Simulation summary

* orthorhombic In1 N4 Sc2 Y1 [Cmmm, orthorhombic], -0.5% equibiaxial strain in (001): sX-LDA calculated energy band gap 1.52 eV
* monoclinic F1 Mg1 O2 Sb1 [P2_1/m, monoclinic], uniaxial strain ε = -2% along [001]: r²SCANh calculated energy band gap 4.38 eV
* rhombohedral C1 Mo2 [R-3m, rhombohedral]: HSE06 hybrid DFT calculated energy band gap 0.00 eV; vs experimental value: C1 Mo2 (phase not stated): band gap = 0 eV (a metal, no gap)
* orthorhombic As3 In5 O2 S1 [Pmm2, orthorhombic], uniaxial strain ε = -0.8% along [100]: OFR2 calculated energy band gap 0.00 eV
* orthorhombic Al1 As1 O4 [Cmmm, orthorhombic]: HSE06 hybrid DFT calculated energy band gap 3.58 eV
* CdInAsS [R3m]: HSE06 hybrid DFT calculated energy band gap 0.85 eV
* InAlPAs [Pmm2]: HSE06 hybrid DFT calculated energy band gap 1.64 eV
* trigonal Al1 Ge2 In1 Sr1 [P3m1, trigonal]: HSE06 hybrid DFT calculated energy band gap 0.00 eV
* tetragonal O5 Sc2 Se1 Sr3 [P4/mmm, tetragonal], cell parameters taken from Sr3Sc2O5Te: B3PW91 calculated energy band gap 4.24 eV
* orthorhombic Ag1 As1 Cs2 [Cmcm, orthorhombic], +4.5% equibiaxial strain in (001): r2SCAN meta-GGA calculated energy band gap 1.35 eV
* triclinic As2 Ga1 In5 N2 P2 [P1, triclinic]: HSE06 hybrid DFT calculated energy band gap 0.00 eV
* monoclinic Cu1 Nb2 Rh1 [C2/m, monoclinic]: r2SCAN meta-GGA calculated energy band gap 0.00 eV